Simulation summary

ordered Zr0.5Ti0.5Ge0.5Si1.5 (100) (C2, monoclinic), 6.5-Å-thick slab
functional: LDA
remark: doubtful: it includes the strain energy of another functional's geometry
surface energy: 1.85 J/m²

GeAs2Te4 (R-3m), C substituting for As, 1 in 8
functional: rSCAN
remark: doubtful: it includes the strain energy of another functional's geometry
substitution energy: 3.36 eV

Ca3RhCu (001) (Pmmn, orthorhombic), 19.4-Å-thick slab
functional: PET-OMat-S (machine-learned potential)
surface energy: 0.54 J/m²

GdFe2 (Fd-3m)
functional: PBEsol
lattice constant a: 7.120 Å
measured: a = 7.367 Å (as prepared, not degassed, possible hydrogen contamination)

ScNi2B (P3212, trigonal), silver substituting for nickel (AgNi), 1-in-18 replacement
functional: r²SCAN
lattice constant a: 4.869 Å
lattice constant c: 7.164 Å
mean distance from the doped site to its 2 nearest neighbours: 2.143 Å
change in volume per atom: 1.895 %

TiNb2Mo4Al (R-3m), (10-10) surface, 3.9 Å film
functional: HSE06
work function: 3.80 eV

MgZr3 (Pmmn), (100) surface, 10.3 Å film
functional: LDA
density of states within about 0.2 eV of the Fermi level: 1.051 states/eV per atom

GdNbO4 (C2/c), Bi substituting for Nb, 1 in 4
functional: r²SCAN
net spin moment of the cell: 28 μB
largest spin moment on one atom: 6.750 μB

La3Ti4O12 (Amm2)
functional: r2SCAN+D3(BJ)
density of states within about 0.4 eV of the Fermi level: 0.246 states/eV per atom

NbPd3Zn2 (P4/mmm, tetragonal), titanium substituting for niobium (TiNb), 1-in-4 replacement
functional: N12
density of states within about 0.4 eV of the Fermi level: 0.448 states/eV per atom

ZrTiN2 (I41/amd), (001) surface, 10.9 Å film
functional: PBEsol
density of states within about 0.2 eV of the Fermi level: 0.408 states/eV per atom

SrLaZn2Si2 (11-20) (P-3m1, trigonal), 10.5-Å-thick slab
functional: PET-OMat-S (machine-learned potential)
surface energy: 1.04 J/m²